Ge3S5Se (No. 156), on the lattice of Sn3S5Se / PBE+D3(BJ) / modulus of rigidity (Hill average) 11.45 GPa / aggregate Young's modulus Y (VRH) 26.21 GPa / elastic constant C11 64.78 GPa / elastic constant C12 19.74 GPa / elastic constant C13 2.48 GPa
VCoSi (No. 216) / PET-OMat-S (machine-learned potential) (remark: without LO-TO splitting) / maximum zone-center phonon frequency (no LO-TO splitting) 356 cm⁻¹